Calculated properties

Q: What does WC give for a Ta-for-Hf substitution (TaHf) in ZrHfYLi (P3m1, No. 156) (25% Ta substitution)?
A: The density of states within about 0.4 eV of the Fermi level is 1.057 states/eV per atom.

Task: estimate the DFT (PBE) result for RuZrSr2O6 (I4/m, No. 87).
Answer: density of states within about 0.4 eV of the Fermi level 0.279 states/eV per atom, spin polarisation near the Fermi level -69.89 % and largest spin moment on one atom 1.415 μB

Task: estimate the optB88-vdW result for a Li-for-Mg substitution (LiMg) in Al2CdSc4Mg (R-3m, No. 166) (substituted fraction x = 1/4).
Answer: density of states within about 0.4 eV of the Fermi level 0.707 states/eV per atom

Q: What does LAK give for anti-ThCr2Si2-type BiLa2O2?
A: The density of states within about 0.4 eV of the Fermi level is 0.160 states/eV per atom.

Task: estimate the r²SCAN+rVV10 result for a Bi-for-Nb substitution (BiNb) (site 1 of 2) in MoWNb2S8 (Pmm2, No. 25) (25% Bi substitution).
Answer: density of states within about 0.4 eV of the Fermi level 0.370 states/eV per atom

Task: estimate the r²SCAN+D3(BJ)-ATM result for neutral antisite Mg on the Sc sublattice (MgSc) in B2 ScMg (Pm-3m, No. 221) (cell size N_atoms = 32).
Answer: density of states within about 0.4 eV of the Fermi level 0.961 states/eV per atom

Q: What does GFN1-xTB (tight binding) give for GeSi4C4Sn (P3m1)?
A: The density of states within about 0.4 eV of the Fermi level is 0.093 states/eV per atom.

Q: What does WC give for Pb substituting for Sn in Cu3Sn (P63/mmc) (25% Pb)?
A: The density of states within about 0.4 eV of the Fermi level is 0.283 states/eV per atom.

Q: What does DFT (PBEsol) give for Al4TaTi (Amm2, No. 38)?
A: The density of states within about 0.4 eV of the Fermi level is 0.439 states/eV per atom.

Q: What does PBE+D4 give for a Cu-for-Li substitution (CuLi) in Ag2Li (P-3m1, No. 164) (substituted fraction x = 1/9)?
A: The density of states within about 0.4 eV of the Fermi level is 0.277 states/eV per atom.

Task: estimate the DFT (PBEsol) result for a Pt-for-Ru substitution (PtRu) (next to 6 Co and 6 Ru) in Co5Ir5Ru2 (P3m1, No. 156) (16.7% Pt substitution).
Answer: density of states within about 0.4 eV of the Fermi level 1.174 states/eV per atom, spin polarisation near the Fermi level -1.81 %, net spin moment of the cell 24.1 μB and largest spin moment on one atom 1.680 μB

Task: estimate the DFT-LDA result for CuS (P4_2/mmc, No. 131).
Answer: density of states within about 0.4 eV of the Fermi level 0.372 states/eV per atom

Q: What does r2SCAN meta-GGA give for Zr4CN3 (C2/m, No. 12) (remark: doubtful: the average over energy may be far from the value at the Fermi level itself, and can even change the other way)?
A: The density of states within about 0.4 eV of the Fermi level is 0.256 states/eV per atom.

Q: What does DFT (PBE) give for In substituting for Al in Al (Fm-3m) (3.7% In)?
A: The density of states within about 0.4 eV of the Fermi level is 0.421 states/eV per atom.

Q: What does r2SCAN meta-GGA give for AlIn5N2Sb4 (Pm, No. 6)?
A: The density of states within about 0.4 eV of the Fermi level is 0.148 states/eV per atom.

Q: What does DFT (PBE) give for a neutral N vacancy (VN) (next to 3 Hf and 3 Nb) in MoNbHf2N4 (P-6m2, No. 187) (cell size N_atoms = 32)?
A: The density of states within about 0.4 eV of the Fermi level is 0.468 states/eV per atom.